Calculated properties

With DFT-HSE06, we obtain for Sc2HfTl (P4/mmm, no. 123) a density of states within about 0.4 eV of the Fermi level of 0.775 states/eV per atom and a highest zone-centre vibration of the computed cell of 199.2 cm⁻¹.
Calculations on LaCN2Cl (P21/m) with DFT-r2SCAN yield a mean distance from Cl to its 16 nearest neighbours of 3.265 Å.
With DFT-HSE06, we obtain for BaSrMg2O8 (C2, no. 5) (superlattice period 1 + 1) a volume of 12.9 Å³/atom.
Calculations on a freestanding sheet of Pb2Bi2S5 (bilayer, parallel stacking, S over Bi) with DFT-HSE06 (remark: doubtful: the run may have ended in a false, metastable or unconverged electronic or spin state) yield an ionization energy of 6.49 eV.
With MS2, we obtain for NiAs-type IrSn (P63/mmc, no. 194) a density of states within about 0.4 eV of the Fermi level of 0.424 states/eV per atom.
Calculations on Nb3Ti2Mo2 (R-3m, no. 166) with DFT-r2SCAN yield a density of states within about 0.4 eV of the Fermi level of 1.122 states/eV per atom.
Experiment gives AuSn (P63/mmc) a formation enthalpy of -30.5 kJ/mol (hexagonal, 298 K). With DFT-PBEsol, we obtain for NiAs-type AuSn a formation energy of -0.21 eV/atom.
With DFT-PBEsol, we obtain for AgIn3SbAsSe2 (Pmm2) (3 + 3 superlattice) a volume of 29.3 Å³/atom.